the gas-phase reaction Sn(iPr)(NMe2)3 + NH3 → Sn(iPr)(NH2)(NMe2)2 + HNMe2 by transition-state theory on PBE0-D3(BJ) (remark: not checked against measurements; the barrier from the reactants' complex may be much higher) → log10 of the rate per molecule in s⁻¹ under 100 Pa of the co-reactant (200 °C) -2.5, log10 of the rate per molecule in s⁻¹ under 100 Pa of the co-reactant (300 °C) -1.6, log10 of the rate per molecule in s⁻¹ under 100 Pa of the co-reactant (400 °C) -0.9
gas-phase reaction MoF5 + SiH4 → MoHF4 + SiH3F by transition-state theory on PBE0-D3(BJ) (remark: not checked against measurements) → log10 of the rate per molecule in s⁻¹ under 100 Pa of the co-reactant (200 °C) -2.8, log10 of the rate per molecule in s⁻¹ under 100 Pa of the co-reactant (300 °C) -1.9, log10 of the rate per molecule in s⁻¹ under 100 Pa of the co-reactant (400 °C) -1.2
gas-phase reaction Te(NMe2)2 + H2O → Te(NMe2)(OH) + HNMe2 by transition-state theory on ωB97M(2)//PBE0-D3(BJ) (remark: not checked against measurements; the barrier from the reactants' complex may be much higher) → log10 of the rate per molecule in s⁻¹ under 100 Pa of the co-reactant (200 °C) -1.9, log10 of the rate per molecule in s⁻¹ under 100 Pa of the co-reactant (300 °C) -1.1, log10 of the rate per molecule in s⁻¹ under 100 Pa of the co-reactant (400 °C) -0.5
gas-phase reaction SiMe(OMe)3 + H2O → Si(OH)(OMe)3 + CH4 by transition-state theory on PBE0-D3(BJ) (remark: not checked against measurements; the barrier from the reactants' complex may be much higher) → log10 of the rate per molecule in s⁻¹ under 100 Pa of the co-reactant (200 °C) -16.6, log10 of the rate per molecule in s⁻¹ under 100 Pa of the co-reactant (300 °C) -13.5, log10 of the rate per molecule in s⁻¹ under 100 Pa of the co-reactant (400 °C) -11.2
gas-phase reaction RuF3 + H2 → RuHF2 + HF by transition-state theory on CCSD(T)//PBE0-D3(BJ) (remark: not checked against measurements; oxidative addition wasn't searched) → log10 of the rate per molecule in s⁻¹ under 100 Pa of the co-reactant (200 °C) -0.8, log10 of the rate per molecule in s⁻¹ under 100 Pa of the co-reactant (300 °C) 0.0, log10 of the rate per molecule in s⁻¹ under 100 Pa of the co-reactant (400 °C) 0.6
gas-phase reaction AsMe3 + NH3 → AsMe2(NH2) + CH4 by transition-state theory on PBE0-D3(BJ) (remark: not checked against measurements; the barrier from the reactants' complex may be much higher) → log10 of the rate per molecule in s⁻¹ under 100 Pa of the co-reactant (200 °C) -23.8, log10 of the rate per molecule in s⁻¹ under 100 Pa of the co-reactant (300 °C) -19.0, log10 of the rate per molecule in s⁻¹ under 100 Pa of the co-reactant (400 °C) -15.7
gas-phase reaction ZrEt4 + H2S → ZrEt3(SH) + C2H6 by transition-state theory on CCSD(T)//PBE0-D3(BJ) (remark: not checked against measurements; the barrier from the reactants' complex may be much higher) → log10 of the rate per molecule in s⁻¹ under 100 Pa of the co-reactant (200 °C) 0.4, log10 of the rate per molecule in s⁻¹ under 100 Pa of the co-reactant (300 °C) 0.6, log10 of the rate per molecule in s⁻¹ under 100 Pa of the co-reactant (400 °C) 0.7
gas-phase reaction YCp3 + NH3 → YCp2(NH2) + CpH by transition-state theory on CCSD(T)//PBE0-D3(BJ) (remark: not checked against measurements; the saddle lies below the separated products; the barrier from the reactants' complex may be much higher) → log10 of the rate per molecule in s⁻¹ under 100 Pa of the co-reactant (200 °C) -4.5, log10 of the rate per molecule in s⁻¹ under 100 Pa of the co-reactant (300 °C) -3.2, log10 of the rate per molecule in s⁻¹ under 100 Pa of the co-reactant (400 °C) -2.2
gas-phase reaction SiH2Br2 + NH3 → SiH2Br(NH2) + HBr by transition-state theory on CCSD(T)//PBE0-D3(BJ) (remark: not checked against measurements; the barrier from the reactants' complex may be much higher) → log10 of the rate per molecule in s⁻¹ under 100 Pa of the co-reactant (200 °C) -0.8, log10 of the rate per molecule in s⁻¹ under 100 Pa of the co-reactant (300 °C) -0.2, log10 of the rate per molecule in s⁻¹ under 100 Pa of the co-reactant (400 °C) 0.2
gas-phase reaction Y(OMe)3 + NH3 → Y(NH2)(OMe)2 + MeOH by transition-state theory on ωB97M(2)//ωB97M-V (remark: not checked against measurements; the saddle lies below the separated products; the reactants first form a complex; the barrier from the reactants' complex may be much higher) → log10 of the rate per molecule in s⁻¹ under 100 Pa of the co-reactant (200 °C) -2.0, log10 of the rate per molecule in s⁻¹ under 100 Pa of the co-reactant (300 °C) -0.4, log10 of the rate per molecule in s⁻¹ under 100 Pa of the co-reactant (400 °C) 0.7
gas-phase reaction RhCp(CO)2 + H2 → RhH(CO)2 + CpH by transition-state theory on r2SCAN-D4//PBE0-D3(BJ) (remark: not checked against measurements; the saddle lies below the separated products; oxidative addition wasn't searched) → log10 of the rate per molecule in s⁻¹ under 100 Pa of the co-reactant (200 °C) -10.7, log10 of the rate per molecule in s⁻¹ under 100 Pa of the co-reactant (300 °C) -8.2, log10 of the rate per molecule in s⁻¹ under 100 Pa of the co-reactant (400 °C) -6.4
gas-phase reaction BiMe3 + NH3 → BiMe2(NH2) + CH4 by transition-state theory on r2SCAN-D4//PBE0-D3(BJ) (remark: not checked against measurements; the barrier from the reactants' complex may be much higher) → log10 of the rate per molecule in s⁻¹ under 100 Pa of the co-reactant (200 °C) -14.6, log10 of the rate per molecule in s⁻¹ under 100 Pa of the co-reactant (300 °C) -11.5, log10 of the rate per molecule in s⁻¹ under 100 Pa of the co-reactant (400 °C) -9.2
gas-phase reaction AsH2(tBu) + NH3 → AsH2(NH2) + isobutane by transition-state theory on CCSD(T)//PBE0-D3(BJ) (remark: not checked against measurements; the barrier from the reactants' complex may be much higher) → log10 of the rate per molecule in s⁻¹ under 100 Pa of the co-reactant (200 °C) -27.9, log10 of the rate per molecule in s⁻¹ under 100 Pa of the co-reactant (300 °C) -22.6, log10 of the rate per molecule in s⁻¹ under 100 Pa of the co-reactant (400 °C) -18.8
gas-phase reaction SiMe3(NEt2) + NH3 → SiMe3(NH2) + HNEt2 by transition-state theory on CCSD(T)//PBE0-D3(BJ) (remark: not checked against measurements; the barrier from the reactants' complex may be much higher) → log10 of the rate per molecule in s⁻¹ under 100 Pa of the co-reactant (200 °C) -14.2, log10 of the rate per molecule in s⁻¹ under 100 Pa of the co-reactant (300 °C) -11.4, log10 of the rate per molecule in s⁻¹ under 100 Pa of the co-reactant (400 °C) -9.4
the gas-phase reaction MoOCl3 + NH3 → MoOCl2(NH2) + HCl by transition-state theory on CCSD(T)//PBE0-D3(BJ) (remark: not checked against measurements; the barrier from the reactants' complex may be much higher) → log10 of the rate per molecule in s⁻¹ under 100 Pa of the co-reactant (200 °C) -1.6, log10 of the rate per molecule in s⁻¹ under 100 Pa of the co-reactant (300 °C) -0.9, log10 of the rate per molecule in s⁻¹ under 100 Pa of the co-reactant (400 °C) -0.3
gas-phase reaction In(NEt2)3 + NH3 → In(NH2)(NEt2)2 + HNEt2 by transition-state theory on ωB97M(2)//PBE0-D3(BJ) (remark: not checked against measurements; the saddle lies below the separated products; the reactants first form a complex; the barrier from the reactants' complex may be much higher) → log10 of the rate per molecule in s⁻¹ under 100 Pa of the co-reactant (200 °C) 3.6, log10 of the rate per molecule in s⁻¹ under 100 Pa of the co-reactant (300 °C) 3.3, log10 of the rate per molecule in s⁻¹ under 100 Pa of the co-reactant (400 °C) 3.1